Computed values

Within EAM (force field), FePd₃Ni₄ (#71) is found to have a Hill-averaged shear modulus GH of 49.90 GPa, a modulus of elasticity (Hill average) of 135.0 GPa, a Poisson's ratio (Voigt–Reuss–Hill average) of 0.353, an aggregate compressional wave velocity VP of 4.689 km/s, a transverse elastic wave velocity in the polycrystal of 2.235 km/s and a θD from elastic constants of 321.0 K.

indium telluride chloride (#12) was studied in LDA (remark: doubtful: the cells may differ in a second way, such as a distortion that only some of them made, so their differences needn't come from the stated change), where its calculated direct band gap equals 1.380 eV.

Within PET-OMat-S (machine-learned potential), Sc₄FeAl₃ (#123) (+2.4% equibiaxial strain in (001), other strain components zero) is found to have an energy difference ΔE with respect to the unstrained lattice of 12.10 meV atom⁻¹ and a mean in-plane stress σ∥ (positive = tensile) of 4.085 GPa.

Within HSE06, Ni₂AlIn (#51) is found to have a DOS within ~0.4 eV of EF of 0.323 states/eV per atom.